Simulation summary

crystal & symmetry & case & method & remark & result \\
\hline
the gas-phase ligand exchange SiH(N(CH3)2)3 + BH3 → SiH2(N(CH3)2)2 + BH2N(CH3)2 & - & - & ωB97X-D3(BJ) & - & new Si–H bond length in the first product 1.49 Å; first-product Mayer bond order for the newly created Si–H bond 0.94; q_Si (Hirshfeld, product 1) 0.38 e; r_B–N (new bond in product 2) 1.39 Å; Mayer bond order of the second product's new boron–nitrogen bond 1.45; q$_{Hirshfeld}$(B) in product 2 0.10 e \\
Si vacancy with 3 added H atoms near the Si$_{4}$O$_{5}$N$_{2}$/Si(001) interface & - & 3.4 Å into the Si from interface 1 & HISS & one site in one model; a nearby site is lower; a lower state of another sort isn't counted; a broken-symmetry spin state; not checked against measurements & passivation energy relative to H$_{2}$ molecules (negative if exothermic) with the Fermi level at Si midgap -3.13 eV \\
α-cristobalite SiO2(101) with 4.9 single silanols per nm² & - & band of the bend of OH bonded to Si (mixed with the motion of the slab's own bonds; the lower in wavenumber of 2 such; one mode per cell) at the reacting site before the step O-SiH2I* + H2O → O-SiH2(OH)* + HI (earlier: SiH2I2 binds at O-H and loses I as HI), 1.6 nm² cell & r2SCAN+rVV10 & not checked against measurements; less sure, as it couples to atoms that were held & I$_{IR}$ per cell (E ⊥ surface) 4.9 km/mol \\
Na$_{2}$Si$_{2}$O$_{5}$ in the amorphous state & - & one He atom & PBE0-D3(BJ) on r2SCAN+rVV10 geometries & not checked against measurements; a learned potential made the glass; in some cells the top is approximate, as no saddle converged & 5-cell median of the bottleneck energy on the easiest permeation path through the glass, relative to the permeant in vacuum 0.57 eV; activation energy for diffusion, from the most stable site to the top of the easiest path through the glass (median of 5 cells) 0.61 eV \\
periclase (MgO) & - & defect pair of hydrogen at an interstitial site and magnesium-site sodium, charge -1, spin 1/2, about C3v symmetry, nucleus: Mg with 1 H at 1.86 Å and 6 O at 2.09 to 2.19 Å, 1.86 Å from the atom with the most spin, mean of 3 alike & DFT-HSE06 & this charge is never the stable one & spin-up minus spin-down electron count in the atom's Voronoi cell 0.000 electrons; integrated s spin density inside the atomic PAW sphere -0.001 electrons; local p-channel spin population (PAW-sphere projection) 0.001 electrons; d-orbital spin population in the atom's PAW sphere 0.003 electrons \\
Si & Fd$\bar{3}$m & ordered alloy formed by replacing 1 out of every 16 Si atoms with Te, neutral Si15Te cell of symmetry R3m, in shear on (111) along [11-2], other stresses relaxed & HSE06 on r2SCAN geometries & not checked against measurements; a rough estimate, from a coarse k-mesh; another distortion may set in much earlier; the structure may change to another form before the highest stress; the cell distorts with no load, and only one orientation of that was followed; a metastable form, as the cell has a lower one with no load; earlier instabilities weren't tested & ideal shear strength (estimated at the r2SCAN peak strain) 7.84 GPa \\
OH/H$_{2}$O-terminated GaN(0001) (3:1, one adsorbate on each top Ga atom) & - & C atom (in C5HF6O2, which has no bond to the surface; bonded to 3 F and C; one of 2 alike) of reacted hexafluoroacetylacetone (enol) (split into C5HF6O2 (with no bond to the surface) and H (on O)), coverage 0.95 per nm² & r2SCAN ΔSCF on r2SCAN+rVV10 geometries & not checked against measurements; the slab has an unscreened polarization field; the surface is metastable, as it has a lower form; other products may be lower & C 1s core-level shift relative to C bonded to 3 F and C in gas-phase Hhfac, averaged over 2 such atoms -1.91 eV; initial-state part of the C 1s shift (relative to C bonded to 3 F and C in gaseous Hhfac, a mean over 2 such atoms) -0.88 eV; final-state (screening) part of the C 1s shift (relative to C bonded to 3 F and C in gaseous Hhfac, a mean over 2 such atoms) -1.03 eV \\
aqueous cleavage of the Si-Ge bond of SiH2-Ge on an edge of a ten-atom cage cut from silicon and capped with H, as on a (100) face, with Si elsewhere (a cluster model of SiGe) by F⁻ & - & 3 further explicit waters, etchant at 1 mol/L, associative path & B3LYP-D4/C-PCM & this method missed its lab check; ωB97M-V's barriers for Ge and SiGe are far above those from measured etch rates & Gibbs free energy increase at 25 °C between the two points that define the ωB97M-V barrier 109.1 kJ/mol \\